According to r2SCAN+rVV10, YBiTeS2 (P3m1) has a theoretical density of 5.75 g/cc and an E_coh of 4.43 eV per atom.

According to DFT-r2SCAN, La12Ni5Sn2 (Imm2, No. 44) has a theoretical density of 6.55 g/cc, a formation energy with respect to competing phases of 49 meV per atom, an E_coh of 4.40 eV per atom and a total density of states (TDOS) at EF of 0.93 per eV per atom.

At the DFT-r2SCAN level, TlNiO3 (R3) shows a theoretical density of 9.61 g/cc and an E_coh of 3.93 eV per atom.

According to r2SCAN+U+rVV10, LiCoMoCl6 (P321, No. 150) has a theoretical density of 3.29 g/cc and a formation energy with respect to competing phases of 47 meV per atom.

According to DFT-PBEsol, VOs (Pm-3m, No. 221) has a theoretical density of 15.01 g/cc and a total density of states (TDOS) at EF of 1.34 per eV per atom.

According to DFT-r2SCAN, NaLuPb (P63/mmc) has a theoretical density of 8.68 g/cc, an E_coh of 3.03 eV per atom and a total density of states (TDOS) at EF of 0.20 per eV per atom.

According to DFT-r2SCAN, LiLa2H4 (I4/mmm, No. 139) has a theoretical density of 5.13 g/cc, a formation energy with respect to competing phases of 127 meV per atom and a total density of states (TDOS) at EF of 0.35 per eV per atom.

At the DFT-r2SCAN level, Cs3SbS3 (R3m, No. 160) shows a theoretical density of 3.83 g/cc, a formation energy with respect to competing phases of 51 meV per atom and an E_coh of 3.05 eV per atom.

At the DFT-PBE level, Na4EuTe3 (I4/mcm, No. 140) shows a theoretical density of 4.08 g/cc, a formation energy with respect to competing phases of 140 meV per atom, an E_coh of 2.68 eV per atom and a total density of states (TDOS) at EF of 0.41 per eV per atom.

According to DFT-r2SCAN, Li2MnO2 (P4_2/nmc, No. 137) has a theoretical density of 3.35 g/cc and an E_coh of 4.36 eV per atom.

According to DFT-PBEsol, cubic magnesium hexafluorozirconate has a theoretical density of 2.99 g/cc.

According to r2SCAN+rVV10, Sr2LaInS4 (Cmmm, No. 65) has a theoretical density of 4.15 g/cc, a formation energy with respect to competing phases of 89 meV per atom and an E_coh of 4.93 eV per atom.

At the r2SCAN+rVV10 level, Cs2MgTi5O12 (C2, No. 5) shows a theoretical density of 4.18 g/cc, a formation energy with respect to competing phases of -10 meV per atom and an E_coh of 6.31 eV per atom.

At the r2SCAN+U level, Mn2VF6 (P42/mnm) shows a theoretical density of 3.91 g/cc.

At the DFT-r2SCAN level, KSnAs (P6_3mc, No. 186) shows a theoretical density of 4.07 g/cc, a formation energy with respect to competing phases of -39 meV per atom and an E_coh of 2.83 eV per atom.

According to DFT-r2SCAN, UTiO4 (P2/c) has a theoretical density of 7.98 g/cc, a formation energy with respect to competing phases of 22 meV per atom and an E_coh of 7.07 eV per atom.

At the r2SCAN+U level, MnBrCl (Pna2_1, No. 33) shows a theoretical density of 3.84 g/cc and a formation energy with respect to competing phases of 45 meV per atom.

At the r2SCAN+U level, NaVF3 (Imma, No. 74) shows a theoretical density of 3.48 g/cc and a formation energy with respect to competing phases of 16 meV per atom.

At the r2SCAN+U level, CaMnO3 (Pnma) shows a theoretical density of 4.61 g/cc and a formation energy with respect to competing phases of 12 meV per atom.

According to DFT-r2SCAN, Si (I-42d) has a theoretical density of 2.60 g/cc, a formation energy with respect to competing phases of 255 meV per atom and an E_coh of 4.41 eV per atom. In experiments on Si (diamond cubic, Fd-3m), the density is 2329 kg/m³, or 2.329 g/cm³ (298 K). In experiments on Si (diamond, Fd-3m), the cohesive energy is 4.66 eV per atom (0 K).

According to DFT-r2SCAN, Ag2F5 (P4/m, No. 83) has a theoretical density of 3.98 g/cc and a total density of states (TDOS) at EF of 0.17 per eV per atom.

At the r2SCAN+rVV10 level, KBiO2 (C2/c, No. 15) shows a theoretical density of 6.31 g/cc, a formation energy with respect to competing phases of -58 meV per atom and an E_coh of 3.84 eV per atom.

At the DFT-PBE level, CeRu2B2 (Fddd, No. 70) shows a theoretical density of 8.23 g/cc, a formation energy with respect to competing phases of 1 meV per atom, an E_coh of 6.60 eV per atom and a total density of states (TDOS) at EF of 0.79 per eV per atom.

At the DFT-r2SCAN level, Lu12Ni5Zn2 (Imm2, No. 44) shows a theoretical density of 10.09 g/cc, a formation energy with respect to competing phases of 46 meV per atom, an E_coh of 4.40 eV per atom and a total density of states (TDOS) at EF of 0.95 per eV per atom.

At the DFT-r2SCAN level, Y2Pt3Zn (R-3m, No. 166) shows a theoretical density of 12.47 g/cc, a formation energy with respect to competing phases of 63 meV per atom, an E_coh of 5.55 eV per atom and a total density of states (TDOS) at EF of 0.44 per eV per atom.

According to r2SCAN+rVV10, La2CI2 (P-3m1) has a theoretical density of 5.70 g/cc, a formation energy with respect to competing phases of 169 meV per atom and an E_coh of 4.91 eV per atom.

At the DFT-r2SCAN level, Eu-123 (Ba2EuCu3O6) shows a theoretical density of 6.63 g/cc, a formation energy with respect to competing phases of -28 meV per atom, an E_coh of 4.91 eV per atom and a total density of states (TDOS) at EF of 0.52 per eV per atom.

At the r2SCAN+rVV10 level, europium(II) sulfate (EuSO4) (P4/n, No. 85) shows a theoretical density of 5.55 g/cc, a formation energy with respect to competing phases of 81 meV per atom and an E_coh of 5.15 eV per atom. In experiments on EuSO4 (BaSO4 type, Pnma), the density is 5.38 g/cm³ (X-ray diffraction).

At the DFT-PBE level, palladium dioxide (PdO2) (Pbcn, No. 60) shows a theoretical density of 7.10 g/cc, a formation energy with respect to competing phases of 52 meV per atom and an E_coh of 3.63 eV per atom. In the lab, PdO2 (rutile, P42/mnm) shows a density of 7.44 g/cm³ (powder, pycnometric).

At the DFT-r2SCAN level, IrGe3 (Im-3) shows a theoretical density of 8.49 g/cc, a formation energy with respect to competing phases of 271 meV per atom, an E_coh of 4.62 eV per atom and a total density of states (TDOS) at EF of 0.74 per eV per atom.

At the DFT-r2SCAN level, Ti2Mo3As4 (C2/m) shows a theoretical density of 7.25 g/cc, a formation energy with respect to competing phases of 24 meV per atom, an E_coh of 4.80 eV per atom and a total density of states (TDOS) at EF of 0.45 per eV per atom.

At the r2SCAN+rVV10 level, TiPN3 (Pm, No. 6) shows a theoretical density of 3.18 g/cc, a formation energy with respect to competing phases of 81 meV per atom and an E_coh of 5.58 eV per atom.